DFT results

| crystal | case | theory | remark | solute segregation energy, referenced to an interstitial site in bulk Mo (negative values favour segregation) [eV] |
|---|---|---|---|---|
| H impurity at the Sigma 3 (112) symmetric tilt boundary about [1-10] in bcc Mo | energetically preferred interstitial position, 0.73 nm² of boundary area per solute atom | DFT-r2SCAN | this method missed its lab check | -0.56 |